Task: estimate the PET-OMat-S (machine-learned potential) result for LaPtCu2 in R3m.
Answer: elastic stiffness constant C44 22.46 GPa, νH 0.343, longitudinal sound velocity vl (polycrystalline) 3.483 km s⁻¹, polycrystalline shear wave velocity 1.701 km s⁻¹ and Debye temperature from elastic constants 210.6 K

Q: What does PET-OMAD-S (machine-learned potential) give for tungsten gallium carbide (W2GaC) in R3m (under biaxial strain of -1.2% in the (0001) plane) (remark: without LO-TO splitting)?
A: The highest Γ-point phonon frequency is 685 cm-1.

Task: estimate the r2SCAN meta-GGA result for Mo2W5 in R-3m (on the lattice of Ta2W5) (remark: without LO-TO splitting).
Answer: highest Γ-point phonon frequency 225 cm-1

Q: What does PET-OMAD-S (machine-learned potential) give for Ga3In4N2As5 in R3m (remark: doubtful: the cell is unstable against strain in DFT)?
A: The elastic stiffness constant C11 is 40.69 GPa, the elastic stiffness constant C12 is 94.89 GPa, the elastic stiffness constant C13 is 44.51 GPa, the elastic stiffness constant C33 is 143.6 GPa and the elastic stiffness constant C44 is 24.30 GPa.

Q: What does DFT (PBEsol) give for magnesium zirconium nitride (MgZr3N) in Pmmm (under biaxial strain of -1.2% in the (100) plane)?
A: The near-Fermi-level density of states (DOS, window half-width ≈ 0.2 eV) is 0.547 states/eV per atom, the energy difference ΔE with respect to the unstrained lattice is 4.068 meV atom⁻¹ and the mean in-plane stress σ∥ (positive = tensile) is -3.060 GPa.

Q: What does r2SCAN+SOC give for ZrAuZn intermetallic in P6_3/mmc?
A: The computed band-gap energy is 0.00 eV.

Q: What does DFT (PBEsol) give for Cd4ZnS4Te in I-4m2?
A: The B0 is 59 GPa.

Task: estimate the rigid-ion Morse (force field) result for LiNbO3-type TiZnO3 (under biaxial strain of -1.5% in the (0001) plane).
Answer: atomic volume 9.9 Å³/atom

Task: estimate the PET-MAD-S 1.6 (machine-learned potential) result for Cs2As2TeSSe4 in P1.
Answer: atomic volume 34.5 Å³/atom

Task: estimate the r2SCAN meta-GGA result for Ta2SiP in P4mm.
Answer: density 11.24 g/cm3, average nearest-neighbor distance 2.591 Å, unit-cell edge length a 3.369 Å, c lattice constant 5.478 Å and Ta-site bond length averaged over the 14 nearest neighbours 2.940 Å

Q: What does PET-OMat-S (machine-learned potential) give for scandium indium aluminum nitride (Sc3In2Al2N7) in R-3m (under biaxial strain of -1% in the (0001) plane) (remark: without LO-TO splitting)?
A: The highest Γ-point phonon frequency is 666 cm-1.

Q: What does DFT (PBEsol) give for Li5PS in P4/mmm?
A: The ΔEf is -0.95 eV atom⁻¹.

Task: estimate the DFT (PBEsol) result for HfTiGe2O8 in I-4 (at 2 GPa).
Answer: minimum optical phonon frequency ω_min at the Γ point (imaginary modes negative) 141.5 cm-1, average ε∞ 5.664, directionally averaged long-wavelength refractive index 2.380 and optical anisotropy Δn (ne − no) -0.096

Task: estimate the r2SCAN+rVV10+SOC result for Zn2Cu4Si2Se7S in Pm.
Answer: electron effective mass m* 0.15 m₀

Task: estimate the DFT (PBEsol) result for Sc3GeTe2 in P-3m1 (remark: without LO-TO splitting).
Answer: highest Γ-point phonon frequency 240 cm-1

Task: estimate the HSE06 hybrid DFT result for Ag3Cu in Pmm2.
Answer: B0 94 GPa

Q: What does PET-MAD-S 1.6 (machine-learned potential) give for CdZn3O4 in R3m?
A: The minimum optical phonon frequency ω_min at the Γ point (imaginary modes negative) is 44.17 cm-1, the κl,avg (300 K) is 14.54 W/mK, the κ_lat ⊥ c at 300 K is 17.96 W/mK, the lattice thermal conductivity parallel to c (300 K) is 7.708 W/mK and the directionally averaged lattice thermal conductivity at 300 K without isotope scattering is 15.55 W/mK.

Q: What does AM05 give for LiAgPbF6 in P312?
A: The computed smallest valence-to-conduction band gap at the same k-point is 0.430 eV.

Task: estimate the HISS result for Sc2TeSeH2 in P-6m2.
Answer: computed smallest valence-to-conduction band gap at the same k-point 1.708 eV

Q: What does PET-OMat-S (machine-learned potential) give for CaNb2O5 in Pmmn?
A: The minimum optical phonon frequency ω_min at the Γ point (imaginary modes negative) is -72.26 cm-1.

Q: What does PET-OMat-S (machine-learned potential) give for Ga5AlAs6 in C222?
A: The atomic volume is 23.8 Å³/atom.

Q: What does r2SCAN+D3(BJ) give for PtTi3S4Se2Te2 in P1?
A: The minimum optical phonon frequency ω_min at the Γ point (imaginary modes negative) is 55.57 cm-1.

Task: estimate the PET-OMAD-S (machine-learned potential) result for In2CdSiAs3P in Cm.
Answer: shear modulus (VRH average) 29.03 GPa, polycrystalline Young's modulus (Hill) 75.39 GPa, highest Gamma-point phonon wavenumber of the calculated cell 430.8 cm-1, mixing energy relative to CdIn2SiAs4 and CdIn2SiP4 in the I-42m structure 1.905 meV atom⁻¹, νH 0.298 and longitudinal sound velocity vl (polycrystalline) 4.428 km s⁻¹

Task: estimate the r2SCAN meta-GGA result for cobalt tungsten fluoride (CoWF6) in R-3.
Answer: atomic volume 13.1 Å³/atom